MS-PBEl gives tetragonal Ca1 Pd12 Sn3 (P4/mmm, no. 123) a D(E) averaged from about 0.4 eV below to about 0.4 eV above EF of 0.568 states/eV per atom. OFR2 predicts that Ba7Bi3O2 (I4/mmm) has a D(E) averaged from about 0.4 eV below to about 0.4 eV above EF of 0.492 states/eV per atom. MS1 predicts that a substitutional Hf impurity at the Y site in ThSi2-type YSi2 (1 in 10) has a D(E) averaged from about 0.4 eV below to about 0.4 eV above EF of 0.368 states/eV per atom. DFT (PBEsol) gives the neutral Rb vacancy in trigonal F6 Os1 Rb2 (P-3m1, no. 164) (27-atom cell) a D(E) averaged from about 0.4 eV below to about 0.4 eV above EF of 0.470 states/eV per atom, a spin polarization ratio near the Fermi energy of -99.89 % and a total magnetization of the cell of 7 μ_B. MS-PBEl predicts that Pt substituting for Co (site 1 of 3) in La2Co5B4 (Fmmm) (1 in 15) has a D(E) averaged from about 0.4 eV below to about 0.4 eV above EF of 0.464 states/eV per atom. GAM gives L12 CrPt3 (Pm-3m, no. 221) a D(E) averaged from about 0.4 eV below to about 0.4 eV above EF of 1.252 states/eV per atom, a spin polarization ratio near the Fermi energy of 52.40 % and a largest local magnetic moment (spin contribution) of 3.034 μ_B. In the lab, it shows an ordered moment of 2.22 μB (for Cr, 300 K, ordered alloy). HISS gives a substitutional Pb impurity at the In site (6-fold site) in orthorhombic In1 Se1 (Pmmn, no. 59) (1 in 12) a D(E) averaged from about 0.4 eV below to about 0.4 eV above EF of 0.129 states/eV per atom. HSE06 hybrid DFT predicts that neutral antisite Sb on the Pt sublattice (site 2 of 5) in triclinic Pt5 Sb1 Sr1 (P-1, no. 2) (42-atom cell) has a D(E) averaged from about 0.4 eV below to about 0.4 eV above EF of 0.438 states/eV per atom.